First-principles data

AuFe2MoN in P4/mmm, No. 123 by PBEsol+DMFT => maximum long-time d-shell magnetic moment in the paramagnetic phase 1.661 Bohr magnetons, maximum short-time (τ = 0) d-shell moment 2.309 Bohr magnetons, effective mass enhancement 3.723
PtCo5Mn2 in P4mm, No. 99 by PBEsol+DMFT => maximum long-time d-shell magnetic moment in the paramagnetic phase 3.473 Bohr magnetons, maximum short-time (τ = 0) d-shell moment 3.652 Bohr magnetons
Pt5Co in P4/mmm, No. 123, on the lattice of CoAu5 by PBEsol+DMFT => maximum long-time d-shell magnetic moment in the paramagnetic phase 1.777 Bohr magnetons, maximum short-time (τ = 0) d-shell moment 1.951 Bohr magnetons
YNi3Si2 in P6/mmm by PBEsol+DMFT => maximum long-time d-shell magnetic moment in the paramagnetic phase 0.089 Bohr magnetons, maximum short-time (τ = 0) d-shell moment 1.000 Bohr magnetons, effective mass enhancement 1.212
C54 titanium digermanide, -0.5% biaxial strain in the (010) plane by PBEsol+DMFT => maximum long-time d-shell magnetic moment in the paramagnetic phase 0.103 Bohr magnetons, maximum short-time (τ = 0) d-shell moment 1.637 Bohr magnetons, effective mass enhancement 1.113
PtCr in Pmma, No. 51 by PBEsol+DMFT => maximum long-time d-shell magnetic moment in the paramagnetic phase 3.533 Bohr magnetons, maximum short-time (τ = 0) d-shell moment 3.777 Bohr magnetons
MnLaP2 in R-3m, No. 166 by PBEsol+DMFT => maximum long-time d-shell magnetic moment in the paramagnetic phase 3.185 Bohr magnetons, maximum short-time (τ = 0) d-shell moment 3.433 Bohr magnetons
RuY2LiO6 in P21/c, No. 14, on the lattice of LiLa2RuO6 by PBEsol+DMFT => maximum long-time d-shell magnetic moment in the paramagnetic phase 2.382 Bohr magnetons, maximum short-time (τ = 0) d-shell moment 2.695 Bohr magnetons
Ni4Co5Ti in P4/mmm, No. 123 by PBEsol+DMFT => maximum long-time d-shell magnetic moment in the paramagnetic phase 1.355 Bohr magnetons, maximum short-time (τ = 0) d-shell moment 1.753 Bohr magnetons, effective mass enhancement 3.313
Na2SiMoN4 in I-4, No. 82, on the lattice of Na2GeMoN4 by PBEsol+DMFT => maximum long-time d-shell magnetic moment in the paramagnetic phase 0.052 Bohr magnetons, maximum short-time (τ = 0) d-shell moment 1.653 Bohr magnetons
CoIr2Hf4 in R-3m, No. 166 by PBEsol+DMFT => maximum long-time d-shell magnetic moment in the paramagnetic phase 0.585 Bohr magnetons, maximum short-time (τ = 0) d-shell moment 1.511 Bohr magnetons, effective mass enhancement 1.476
W3VSe8 in P-6m2, -1.6% biaxial strain in the (10-10) plane by PBEsol+DMFT => maximum long-time d-shell magnetic moment in the paramagnetic phase 0.567 Bohr magnetons, maximum short-time (τ = 0) d-shell moment 1.879 Bohr magnetons, effective mass enhancement 1.511
TiCsI3 in P63/mmc, No. 194, -1% biaxial strain in the (10-10) plane by PBEsol+DMFT => maximum long-time d-shell magnetic moment in the paramagnetic phase 1.732 Bohr magnetons, maximum short-time (τ = 0) d-shell moment 2.030 Bohr magnetons
CrGa in Pm-3m, +1.6% uniaxial strain along [111] by PBEsol+DMFT => maximum long-time d-shell magnetic moment in the paramagnetic phase 2.923 Bohr magnetons, maximum short-time (τ = 0) d-shell moment 3.327 Bohr magnetons
cobalt monogermanide (CoGe) in P6/mmm, No. 191 by PBEsol+DMFT => maximum long-time d-shell magnetic moment in the paramagnetic phase 0.110 Bohr magnetons, maximum short-time (τ = 0) d-shell moment 1.371 Bohr magnetons, effective mass enhancement 1.276
NiSi2P3 in Cm, No. 8, Imm2 order by PBEsol+DMFT => maximum long-time d-shell magnetic moment in the paramagnetic phase 0.083 Bohr magnetons, maximum short-time (τ = 0) d-shell moment 0.983 Bohr magnetons, effective mass enhancement 1.256